DFT results

orthorhombic vanadium tin antimonide (V12Sn3Sb) (space group Pmmm) was studied in DFT-r2SCAN, where its average Bader charge of V equals 0.43 e, its average Bader charge of Sn equals -1.25 e and its average Bader charge of Sb equals -1.38 e. Within r2SCAN+rVV10 shifted to the HSE06 gap, triclinic C18H12ClN2O2Rh (space group P-1) is found to have a n (λ = 589 nm, E at 32° to a) of 1.74, a n(589 nm) at 9° from the b axis of 2.07 and a refractive index at 7° from [001] at a wavelength of 589 nm of 2.73. Within r2SCAN+rVV10, rhombohedral Rb2PbP2S6 (space group R-3m) is found to have an E(VB) − E(VB−1) of 0.03 eV. Within r2SCAN+rVV10, monoclinic sodium thallium antimonide (Na6TlSb4) (space group C2/c) is found to have a 6s-projected local density of states at the Fermi level per eV per thallium atom of 0.026, a 6p-projected local density of states at the Fermi level per eV per thallium atom of 0.057, a 5s-projected local density of states at the Fermi level per eV per antimony atom of 0.010 and a 5p-projected local density of states at the Fermi level per eV per antimony atom of 0.12.